- Sb2Se2S, sheet: GGA-PBEsol (remark: doubtful: the cell and its end members may not have kept one structure) mixing energy relative to isostructural Sb<sub>2</sub>S<sub>3</sub> and Sb<sub>2</sub>Se<sub>3</sub> sheets 0.393 meV atom⁻¹
- Sb<sub>4</sub>SeS<sub>5</sub>, sheet: GGA-PBEsol (remark: doubtful: the cell and its end members may not have kept one structure) mixing energy relative to isostructural Sb<sub>2</sub>S<sub>3</sub> and Sb<sub>2</sub>Se<sub>3</sub> sheets 1.783 meV atom⁻¹